DFT results

alpha-alumina, rhenium dopant on an aluminum site, N↑ − N↓ equivalent to 1 μB at q = -1 and 0 μB at q = -2
functional: hybrid DFT (HSE06)
configuration coordinate displacement ΔQ for the -1/-2 transition: 1.61 amu^½ Å
maximum displacement of any atom between the q = -1 and q = -2 geometries: 0.12 Å

AlN (aluminum nitride), interstitial nitrogen, N↑ − N↓ equivalent to 1 μB at q = -2 and 0 μB at q = -3
functional: hybrid DFT (HSE06)
remark: one charge is never the lowest (negative U)
configuration coordinate displacement ΔQ for the -2/-3 transition: 1.97 amu^½ Å
maximum displacement of any atom between the q = -2 and q = -3 geometries: 0.32 Å

beta-gallium oxide in C2/m, gold dopant on a gallium site, 6-fold O-coordinated Ga site, mean distance 2.00 Å, total magnetic moment 1 μB for q = -1 and 0 μB for q = -2
functional: hybrid DFT (HSE06)
remark: it has rearranged away from the named sites
configuration coordinate displacement ΔQ for the -1/-2 transition: 14.52 amu^½ Å
maximum displacement of any atom between the q = -1 and q = -2 geometries: 0.99 Å

β-silicon nitride, interstitial hydrogen paired with an oxygen dopant on a nitrogen site, 3-coordinate N site, mean N–Si bond length 1.74 Å, spin-only moments 0 μB (charge -2) and 1 μB (charge -3), charge -2 in a higher-lying local minimum
functional: HISS
remark: it has rearranged away from the named sites; one charge is never the lowest (negative U); the pair isn't bound at some charges
configuration coordinate displacement ΔQ for the -2/-3 transition: 2.45 amu^½ Å
maximum displacement of any atom between the q = -2 and q = -3 geometries: 0.25 Å

monoclinic zirconia in P21/c, niobium dopant on a zirconium site, N↑ − N↓ equivalent to 0 μB at q = +1 and 1 μB at q = 0
functional: DFT (r2SCAN)
configuration coordinate displacement ΔQ for the +1/0 transition: 1.20 amu^½ Å
maximum displacement of any atom between the q = +1 and q = 0 geometries: 0.10 Å

interstitial H near the interface of amorphous Al2O3 on ZnO(11-20), 2.3 Å into the ZnO from interface 1, bonded to 1 O at charge +1, bonded to 2 Zn at charge -1
functional: hybrid DFT (HSE06)
remark: one site in one model; one charge is only metastable; this method missed its lab check; includes rebonding
configuration coordinate displacement ΔQ for the +1/-1 transition: 10.0 amu^½ Å

HfSiO4 (hafnium silicate) in I41/amd, manganese dopant on a hafnium site, N↑ − N↓ equivalent to 4 μB at q = -1 and 5 μB at q = -2
functional: DD-r2SCAN
configuration coordinate displacement ΔQ for the -1/-2 transition: 2.96 amu^½ Å
maximum displacement of any atom between the q = -1 and q = -2 geometries: 0.20 Å